DFT results

We ran r²SCAN on Cu6Al19S32 (copper aluminum sulfide) in Cm, No. 8 (remark: the magnetic order is undecided) and found that its magnetic moment is 0.02 μB per atom.